Calculated properties

NaMgAl(SO₄)₃ (R3c) | r2SCAN | field gradient Vzz (S): -2.42 ×10²¹ V/m² | field gradient's asymmetry (S): 0.50 | quadrupole coupling size (S): 4.06 MHz | highest NQR line (S): 2.12 MHz
Nb4Co5As5 (I-4) | r2SCAN | field gradient Vzz (Nb): -0.92 ×10²¹ V/m² | field gradient's asymmetry (Nb): 0.95 | quadrupole coupling size (Nb): 7.15 MHz | highest NQR line (Nb): 1.10 MHz